When the recoil ejection of SiF3 from the surface of Si(110) surface capped with one H per outermost atom and then modified by adding HF at an areal density of 3.2 nm⁻² (kick along the outward normal to the group SiF3 as a whole, which has 1 Si-Si bond to the surface and whose Si lies 0.97 Å below the highest atom, 1.25 nm² cell at 0 K, one trajectory after a recoil of 5.712 eV) is calculated with r2SCAN molecular dynamics, the E_kin,⊥(SiF3) at t = 14.8 fs is 5.02 eV, the E_kin,⊥(SiF3) at t = 31.3 fs is 3.88 eV, the E_kin,⊥(SiF3) at t = 49.3 fs is 2.83 eV, the E_kin,⊥(SiF3) at t = 70.3 fs is 1.89 eV, the E_kin,⊥(SiF3) at t = 97.3 fs is 1.11 eV and the E_kin,⊥(SiF3) at t = 133.3 fs is 0.76 eV.